Compound & Space group & Theory & Result \\
\hline
As$_{2}$CdRb$_{2}$Sr & No. 115 & r2SCAN meta-GGA & D$_{calc}$ 4.280 g/cc; avg. NN distance r$_{NN}$ 3.186 Å; lattice parameter a 4.960 Å; unit cell dimension c 8.214 Å; average of the 4 shortest interatomic distances from the Sr site 2.986 Å \\
Ge$_{3}$Pb$_{4}$Sn & No. 156 & r2SCAN meta-GGA & D$_{calc}$ 7.215 g/cc; avg. NN distance r$_{NN}$ 2.725 Å; lattice parameter a 4.502 Å; unit cell dimension c 15.28 Å; average of the 4 shortest interatomic distances from the Pb site 2.881 Å \\